DFT results

Crystal; Symmetry; Theory; Result; experimental value
KTiO2; I-42d, No. 122; r²SCAN+U; "density ρ 3.12 g/cm³; ΔE vs. competing phases 92 meV/atom"; -
Tl2PbHfS4; P2/m, No. 10; r²SCAN+rVV10; net magnetic moment μ 0.00 μB/atom; -
Cs3GaICl5; F-43m, No. 216; DFT (PBE); "density ρ 3.18 g/cm³; ΔE vs. competing phases 59 meV/atom; E_coh 2.93 eV per atom"; -
TiNbSi; P4/mbm; r2SCAN meta-GGA; formation energy from the elements -0.70 eV per atom; -
antiperovskite Mn3NiN; -; r2SCAN meta-GGA; "modulus of rigidity (G) 85 GPa; Young's modulus 212 GPa"; -
Li2CoAlO4; R-3m, No. 166; r2SCAN meta-GGA; calculated E_g 2.15 eV; -
KMnCl3; Pnma, No. 62; r²SCAN+U+rVV10; "density ρ 2.73 g/cm³; ΔE vs. competing phases 7 meV/atom"; KMnCl3 (tetragonal perovskite): density = 2.67 g/cm³ (flotation in toluene)
FePdF6; P4/mmm; r²SCAN+U; "density ρ 3.79 g/cm³; ΔE vs. competing phases 72 meV/atom; Fermi-level density of states 0.15 per eV per atom"; -
Cs2BaTa2O7; I4/mmm; HSE06 hybrid DFT; calculated direct gap E_g^dir 3.97 eV; -
Ni2V2O7; C2/m, No. 12; r²SCAN+U; "maximum on-site magnetic moment 1.70 μB; saturation magnetization 0.00 T; energy by which FM order is favored over the best competing order -1 meV per magnetic atom"; -
SiC; P-6m2; DFT (PBE); calculated direct gap E_g^dir 2.42 eV; SiC (3C, F-43m): smallest direct gap = 6.0 eV (298 K)
Pr10Si6O20(CN2)N4; P-1; r2SCAN meta-GGA; formation energy from the elements -2.96 eV per atom; -
EuGeF6; R-3m; r²SCAN+U, with Eu²⁺ and U = 5 eV; "lowest-lying empty 4f level position calculated with r2SCAN + Hubbard U 14.8 eV; uppermost filled 4f level position calculated with r2SCAN + Hubbard U 3.8 eV"; -
BeCoSiO4; I212121, No. 24; r²SCAN+U; cell volume per atom 9.5 Å³ per atom; -
Ti2FeNi; Fm-3m, No. 225; DFT (PBE); net magnetic moment μ 0.00 μB/atom; -
Li2CoOSe; Pmc21, No. 26; r2SCAN meta-GGA; formation energy from the elements -1.31 eV per atom; -